Calculated properties

Pt4S3Se3Te2 [No. 156] by rVV10 -> elastic constant C44 11.77 GPa, Poisson's ratio (Hill average) 0.298
wurtzite ZnSe [No. 186], under an applied pressure of 4 GPa by GGA-PBEsol -> bulk modulus 82 GPa [observed: ZnSe (zincblende, F-43m) at ambient pressure: bulk modulus 64.7 GPa (low-temperature limit)]
potassium sodium sulfide (KNaS) [No. 62] by PET-OMAD-S (machine-learned potential) -> formation energy -0.9 eV per atom
V6CN2 [No. 149] by HSE -> lowest optical phonon at the zone centre (negative if imaginary) 216.1 cm⁻¹
intermetallic Zn9Li [No. 123] by MACE-MPA-0 (machine-learned potential) (remark: without LO-TO splitting) -> highest zone-center phonon frequency 294 cm⁻¹
intermetallic WMoNiAl [No. 216] by PBEsol+DMFT -> largest lasting moment of a d shell in the paramagnet 0.141 μB, largest instantaneous moment of a d shell 1.661 μB, mass enhancement of the quasiparticles 1.211
intermetallic TiPtCuIn [No. 216] by AM05 -> volume 16 Å³ per atom
Ir4Sb4TeSe3 [No. 146] by HSE (remark: without LO-TO splitting) -> highest zone-center phonon frequency 241 cm⁻¹
intermetallic TaW2Ti [No. 12] by GGA-PBEsol -> Poisson's ratio (Hill average) 0.358, longitudinal speed of sound in a polycrystal 4.661 km/s, transverse speed of sound in a polycrystal 2.191 km/s, elastic Debye temperature 290.8 K
zirconium niobium carbide (ZrNb3C4) [No. 47] by OFR2 -> calculated band gap 0.0 eV
Ge5Sb3 [No. 221] by HSEsol -> volume 22 Å³ per atom
BaSrAg2Se3 [Cm] by r²SCAN -> calculated band gap 1.4 eV
Rb [No. 70] by MS2 (remark: doubtful: it includes the strain energy of another functional's geometry) -> energy relative to the bcc structure 62.94 meV/atom
lanthanum hafnium zirconium oxide (La2HfZrO7) [No. 8], under an applied pressure of 10 GPa by r2SCAN+D3(BJ)-ATM -> mean electronic relative permittivity 4.836, long-wavelength refractive index (mean over directions) 2.199
GeSi5C5Sn [No. 156], biaxially strained by +1.6% in the (0001) plane by SCAN -> density of states within about 0.4 eV of the Fermi level 0.094 states/eV per atom
intermetallic MnLi5 [No. 65] by GGA-PBEsol (remark: not the ground state) -> formation energy 0.3 eV per atom
Zn4SeTe3 [I-42m] by GGA-PBEsol -> elastic constant C13 42.71 GPa, elastic constant C33 74.75 GPa, elastic constant C44 33.85 GPa, Poisson's ratio (Hill average) 0.297, longitudinal speed of sound in a polycrystal 3.913 km/s, transverse speed of sound in a polycrystal 2.104 km/s
vanadium germanide (V5Ge) [No. 65] by MACE-MPA-0 (machine-learned potential) -> bulk modulus 167 GPa
Sn7Ge3PbSi [P3m1] by LDA -> density of states within about 0.4 eV of the Fermi level 0.093 states/eV per atom, energy of mixing from Sn7Ge3Si2 and Sn7Ge3Pb2 in the P3m1 structure 5.942 meV/atom
scandium indium zirconium carbide (ScInZr2C4) [No. 65] by MACE-MPA-0 (machine-learned potential) -> volume 13 Å³ per atom
magnesium scandium copper telluride (MgScCuTe3) [No. 11] by r²SCAN (remark: doubtful) -> hole mass (harmonic mean over directions) 0.432 m_e
intermetallic Ag4Cd [No. 71] by LDA (remark: doubtful: it includes the strain energy of another functional's geometry) -> formation energy 0.0 eV per atom
gold indium gallium oxide (Au2InGaO4) [No. 58] by r²SCAN -> calculated band gap 0.2 eV
tetragonal YSi2, uniaxial [100] strain of +3% by GGA-PBEsol -> lowest optical phonon at the zone centre (negative if imaginary) 95.06 cm⁻¹